Calculated properties

Within HSE06, on the structure from r²SCAN+U, LiNbO3-type FeScO3 is found to have an ion-clamped dielectric constant of 4.93.

Within HSE06+D3, triclinic C10H17 (space group No. 2) is found to have a theoretical Eg of 3.58 eV.